Calculated properties

According to HSE06 on r2SCAN geometries, a Ga atom (bonded to 4 O; 3.47 Å from the defect) at an O vacancy (charge +2; the missing O was bonded to 1 In, 1 Ga and 2 Zn; nearest metals Zn at 2.4 Å, Zn at 2.4 Å, Ga at 2.6 Å, Zn at 3.3 Å and Ga at 3.4 Å) in amorphous In-Ga-Zn oxide (In:Ga:Zn = 1:1:2) (remark: such values missed their lab check; a learned potential made the glass; includes a lasting rearrangement of the glass) has a quadrupole coupling C_Q of ⁷¹Ga of -14.6 MHz.
At the PBE0-D3(BJ)//ωB97X-D3(BJ) level, gaseous WHCl2 (name: dichlorohydridotungsten) (remark: not checked against measurements) shows a vertical ionization energy of 8.42 eV, an adiabatic ionization energy of 8.13 eV, a vertical electron affinity of 1.44 eV, an adiabatic electron affinity of 1.77 eV and an anion vertical detachment energy of 2.25 eV.
According to rev-vdW-DF2, the reaction Si(CH3)(N(C(CH3)(NCH3))(CH3))* → Me-amd* + SiCH3* on Ru(0001) (Me-amd: N,N'-dimethylacetamidinate) has a N-Si distance in the transition state (breaking bond) of 2.56 Å, a magnitude of the transition state's imaginary frequency (rigid slab) of 56 cm-1, a net Bader charge on the adsorbate in the transition state of 0.19 e and a zero-point correction to the forward barrier of 0.00 eV.
According to DFT-r2SCAN, an O atom (bonded to 2 In and 1 Zn; to 2 In and 2 Zn without the defect; 3.19 Å from the defect) at an O vacancy (charge +2; the missing O was bonded to 1 In, 1 Ga and 1 Zn; nearest metals Ga at 2.2 Å, In at 2.3 Å, Zn at 2.3 Å, Zn at 2.7 Å and Zn at 3.2 Å) in InGaZnO₄ (amorphous, quench rate = 3 K/ps) (remark: such values missed their lab check; a learned potential made the glass) has a quadrupole coupling C_Q of ¹⁷O of 4.33 MHz and a field-gradient asymmetry η of 0.58.
According to DFT-HSE06, polar orthorhombic (Pca21) HfO₂ with Sc on 12.5% of the cation sites and Ta on 12.5% of the cation sites (fully relaxed, one Hf₂₄Sc₄Ta₄O₆₄ special quasirandom structure (SQS), single-domain, x_1 along the long axis and x_3 along P, with P referenced to fluorite) (remark: not checked against measurements) has an elastic constant C44 of 96 GPa, an elastic constant C55 of 85 GPa and an elastic constant C66 of 130 GPa.
At the DFT-r2SCAN level, GaN in P6₃mc, hexagonal (hexagonal wurtzite, stretched by the same strain along both axes in (0001), thickness unconstrained) shows a strain normal to the plane (at 12% biaxial strain) of -5.8 %, a strain normal to the plane (at 14% biaxial strain) of -7.7 %, a strain normal to the plane (at 15% biaxial strain) of -9.6 %, a strain normal to the plane (at 15.2% biaxial strain) of -10.7 % and a strain normal to the plane (at 16% biaxial strain) of -20.7 %.
According to ωB97M-V//ωB97X-D3(BJ), the gas-phase ion-pair formation e⁻ + (CH2SiH3)2 → CH2SiH3⁺ (rearranged) + CH2SiH3⁻ + e⁻ (parent molecule: 1,4-disilabutane) (remark: not checked against measurements) has a thermochemical threshold energy at 0 K of 9.38 eV.
According to ωB97M(2)//PBE0-D3(BJ), the gas-phase reaction RuF3 → RuF2 + F (remark: not checked against measurements; spin-orbit coupling is treated only roughly) has a reaction enthalpy at 298 K of 315.7 kJ/mol.